| Crystal | Space group | Case | Functional | Surface energy per unit area [J/m²] |
|---|---|---|---|---|
| La3Bi7 (010) | Cmmm | 13.1 Å film | PET-MAD-S 1.6 (machine-learned potential) | 0.55 |
| perovskite LaYO3 (100) | - | 9.1 Å film | GGA-PBEsol | 1.04 |